compound & space group & method & remark & result \\
\hline
Pd₅Sn & C2/m, #12 & PET-OMat-S (machine-learned potential) & - & bulk modulus 154 GPa \\
Ca₂FN & Fd3̄m, #227 & r²SCAN+D3(BJ) & - & formation energy -2.33 eV/atom \\
Al₂As₃Ga₄P₃ & C2, #5 & r2SCAN & - & volume 21.5 Å³/atom \\
Cu₂MoTi₃ & P4/mmm, #123 & SG4 & doubtful: it includes the strain energy of another functional's geometry & formation energy -0.09 eV/atom \\